Simulation summary

Formula, Symmetry, Case, Functional, Remark, Result
CrB-type HfAl, Cmcm, "monocrystalline with (101) top facet, current flow in the plane of that facet and normal to [10-1], zero surface specularity", r2SCAN + a Boltzmann size-effect model, not checked against measurements; its bulk resistivity comes from a calculation that missed its lab check, "film resistivity ρ at t = 5 nm, T = 295 K 69.2 uOhm cm; film resistivity ρ at t = 10 nm, T = 295 K 56.0 uOhm cm; film resistivity ρ at t = 20 nm, T = 295 K 49.5 uOhm cm"
amorphous HfO2 network, -, "reaction Hf-O + HBr → Hf-Br + H-O of one molecule with one Hf-O bond, lowest identified by screening such bonds", rev-vdW-DF2 on r2SCAN+rVV10 geometries, the same calculation in r2SCAN+rVV10 missed its lab check on reaction energies; a learned potential made the glass; the search is unsure in glasses with a metal, "net reaction energy E_rxn (reference: molecule in vacuum and empty glass matrix, negative values favorable) 0.10 eV"
gas-phase reaction BMe2(OtBu) → BMe2(OH) + Me2C=CH2, -, -, PBE0-D3(BJ), not checked against measurements, "reaction enthalpy change, ΔH_rxn (298 K) 53.2 kJ/mol; entropy of reaction at 298 K and 1 bar 180 J/(mol K)"
"HfO2:(Y,F) in the polar Pca2₁ phase, 6.25% cation-site Y and 3.12% anion-site F", -, "0 GPa, Hf30Y2O62F2 quasirandom supercell, single configuration, single domain, 1-axis on the long axis, 3-axis on the polarization vector as defined from cubic fluorite", r2SCAN+rVV10, not checked against measurements, "d33 -2.1 pm/V; d31 -2.5 pm/V; d32 -1.9 pm/V; d15 -2.5 pm/V; d24 6.5 pm/V; thin-film piezoelectric coefficient d33,f along c, substrate-clamped -3.48 pm/V"
"Si(100)-(2×1) with one OH and one H per dimer, all OH on the same side of the dimer row", -, "reaction O-H* + O-Hf(NEtMe)3* → (O)2Hf(NEtMe)2* + HNEtMe (later ligand exchange; following O-H* + Hf(NEtMe)4 → O-Hf(NEtMe)3* + HNEtMe; the grafted Hf is bonded to one O of the surface), slab model with a 1.18 nm² lateral cell", r2SCAN+rVV10, may be largely strain, Hf-O bond length of the newly formed bond in the product 1.98 angstrom
gaseous Zr(OMe), -, name: methoxozirconium, ωB97X-D3(BJ), -, Zr partial atomic charge (Hirshfeld) 0.15 e; q_Hirshfeld(OMe) -0.15 e; integrated spin density on the Zr atom (Hirshfeld partitioning) 1.00; Hirshfeld spin population on the methoxy ligand 0.00
a-Si3N4 surface bearing 4.3 NH2 groups and 4.3 NH groups per nm², -, "bis(2,4-dimethylpentadienyl)ruthenium adsorbed on a full inhibitor layer of acetylacetone (enol) (bound by Hacac + NH2* → C5H7O2* + NH3; 3.4 per nm²), less one molecule per cell,, 10 Pa gas pressure, 1.16 nm² cell", transition-state theory on HSE06-D3(BJ)//r2SCAN+rVV10, not checked against measurements; one patch of a glass that a learned potential made; the slab has a lower form; with estimated vibrations, "lg θ_eq for molecular adsorption at 250 °C, with no reactions considered -8.1"
gallium mononitride (GaN), -, "gallium antisite on the nitrogen site, charge -1, spin 1/2, about Cs symmetry, nucleus: Ga with 3 N at 1.93 to 1.96 Å and 1 Ga at 2.26 Å, 2.26 Å from the atom with the most spin", DD-PBE0 on HSE06 geometries, the isotropic part lacks core polarization, ⁶⁹Ga isotropic hyperfine coupling 655 MHz; axial hyperfine coupling constant b of ⁶⁹Ga (with A∥ = a + 2b) 59.6 MHz
Ni2Si with an amorphous structure, -, structure obtained by quenching the liquid, DFT (PBEsol), a learned potential made the glass, typical Si–Si NN distance 2.71 angstrom; Si-to-closest-Ni separation (typ.) 2.23 angstrom; typical Ni–Ni NN distance 2.44 angstrom
nickel monosilicide (NiSi), Pnma, substitutional platinum on the nickel site, optB86b-vdW on r2SCAN geometries, not checked against measurements, solution energy of Pt relative to bulk Pt and bulk Ni -0.17 eV
the reaction Ni(tmeda)Cl2(g) + 5/6 Si3H8(g) → NiSi2(s) + tmeda(g) + 1/2 SiCl4(g) + 10/3 H2(g), -, tmeda: tetramethylethylenediamine, ωB97M(2) with measured sublimation enthalpies and rev-vdW-DF2's formation energy of the solid, the same calculation in ωB97M-V missed its lab check, Δ_rH(298 K) -1.82 eV
fragmentation of an isolated Nb(SiH3)F4 molecule into NbF4⁻ and SiH3 upon electron attachment, -, -, r2SCAN-D4//ωB97X-D3(BJ), not checked against measurements, 0 K thermochemical limit for the reaction 0.47 eV
"AlN(10-10), with one NH2 on each top Al and one H on each top N", -, "Cl atom (no bond to the surface; accepting 5 H bonds from N) of reacted HCl (split into Cl (with no bond to the surface) and H (on N)), coverage 1.08 per nm²", PBEsol ΔSCF on r2SCAN+rVV10 geometries, "its lab check passed, but had no case like this; other products may be lower", Cl 2p3/2 XPS binding energy referred to the vacuum level of the surface before adsorption and calibrated to a single measured peak 201.40 eV
clean ruthenium (0001) surface, -, "reaction [C6H17N2Si]* + Ti(NMe2)4 → NMe2* + [C6H17N2Si]Ti(NMe2)3* (Ti(NMe2)4 = tetrakis(dimethylamido)titanium) at a full inhibitor layer of bis(dimethylamino)dimethylsilane (bound by SiMe2(NMe2)2 → SiC6H17N2* + ½ H2; 1.9 per nm²), 10 Pa gas pressure, 1.57 nm² cell", transition-state theory on r2SCAN+rVV10, "not checked against measurements; from a constrained structure, not a true saddle; the final products' energy is unknown; with estimated vibrations", "base-10 logarithm of the per-site net rate in s⁻¹ at 150 °C, assuming no competing reactions -33.3; base-10 logarithm of the per-site net rate in s⁻¹ at 250 °C, assuming no competing reactions -28.2; base-10 logarithm of the per-site net rate in s⁻¹ at 350 °C, assuming no competing reactions -24.8"
bixbyite diindium trioxide, Ia-3, "substitutional chromium on the indium site, most stable configuration of each charge state", r2SCAN meta-GGA, the supercell may bias an open shell's anisotropy; not checked against measurements, minimum principal component of the elastic dipole tensor for q = 0 (positive = expansive) -9.2 eV; intermediate eigenvalue of the elastic dipole tensor in charge state 0 (positive for lattice expansion) -9.2 eV; largest eigenvalue of the defect force-dipole tensor at charge 0 (positive when the defect expands the lattice) -8.3 eV
clean tungsten (110) surface, -, "reaction HfCp(NMe2)3 → C11H22HfN3* + H* (by C-H scission; HfCp(NMe2)3 = (cyclopentadienyl)tris(dimethylamido)hafnium), 10 Pa gas pressure, 1.13 nm² cell", transition-state theory on rev-vdW-DF2//r2SCAN+rVV10, this method missed its lab check on sticking probabilities; crowded by its periodic images, log10 of the reverse rate constant in s⁻¹ at 250 °C 2.9; log10 γ (γ = reaction probability per collision) at 250 °C 0.0
6-atom Co nucleus on a Mo(110) substrate, -, no chemical reaction with the support, RPBE, the same calculation in r2SCAN+rVV10 missed its lab check; its magnetic state differs between methods, energy of the heaped or upright form less the flat-lying form 0.71 eV
individual Pd atom on the (110) surface of Pt, -, -, DFT (PBEsol), -, "adatom–Pt bond length (shortest) at the most stable site 2.64 angstrom; z_ad − z_top(clean) at the lowest-energy site 1.28 angstrom; Bader charge at the lowest-energy site 0.08 e; adatom local spin magnetic moment, magnitude, by Hirshfeld analysis at the energetically most favorable site 0.00 Bohr magnetons"
amorphous In-Ga-Zn oxide (In:Ga:Zn = 1:3:6), -, "O atom (bonded to 1 Ga and 3 Zn; 3.93 Å from the defect) at interstitial H (charge -1; as H on metal; nearest metals Ga at 1.6 Å, Zn at 2.1 Å, In at 2.7 Å, Zn at 3.2 Å and Ga at 3.3 Å)", r2SCAN meta-GGA, "not checked against measurements; a learned potential made the glass; usually not the lowest form at this charge; includes a lasting rearrangement of the glass; without the cell's charged background, about 0.2 eV higher per unit of positive charge; with the core hole its sign may differ", "initial-state O 1s core-level binding energy shift relative to the O average in the defect-free film -0.01 eV; O 1s binding energy shift without final-state effects, relative to the same atom in the absence of the defect -0.40 eV"
gas-phase dissociative electron attachment e⁻ + AlH2(OEt) → AlH2⁻ + OEt, -, -, ωB97M-V//ωB97X-D3(BJ), not checked against measurements; a structure keeps a stray imaginary mode, 0 K thermochemical limit for the reaction 3.83 eV
H interstitial in a stack of amorphous HfO2 between two Ti3AlC(001) electrodes, -, "4.0 Å into the electrode, measured from interface 1, 7.2×10¹³/cm²", DFT (PBEsol), one site in one model, Bader charge on H -0.83 e
"p(2×2)-O/Ir(111) (0.25 ML, fcc hollow)", -, "C atom (in CH3Al; bonded to 3 H and Al) of reacted AlHMe2 (split into CH3Al (on Ir and O), H (on Ir) and CH3 (on O)), at a coverage of 0.98/nm²", r2SCAN on r2SCAN+rVV10 geometries, other products may be lower, "C Bader charge (ground state) -0.72 e; Bader charge of C with the core hole (hole charge included) -1.35 e; number of electrons gained by the adsorbate on core-hole formation from Bader analysis, which overestimates the charge transfer 0.34"
"dried a-SiO2 with strained, exposed Si atoms and 1.4 free OH groups per nm²", -, "C atom (in CH3; bonded to 3 H, and to Si of the surface) of reacted InMe3 (split into C2H6In (on O) and CH3 (on Si)), at a coverage of 0.69/nm²", HSE06 ΔSCF on r2SCAN+rVV10 geometries, "not checked against measurements; one small patch, and a learned potential made the glass; the surface is metastable, as it has a lower form; other products may be lower", C 1s core-level shift relative to C bonded to 3 H and In in gas-phase InMe3 1.29 eV
"aqueous cleavage of the Si-C bond of SiF-CH2 at a corner of the cage Si4(CH2)6, whose other corners bear H (a cluster model of SiC) by OH⁻", -, "3 added explicit waters, c(etchant) = 1 mol/L, along the associative path", ωB97M-V/SMD//B3LYP-D4, this method missed its lab check; the change with temperature is unreliable, Δ‡G at 80 °C (greatest increase from the reactants or any preceding local minimum) 128.0 kJ/mol; log10 of the Eyring rate constant per bond (s⁻¹) at 80 °C and 1 M etchant -6.1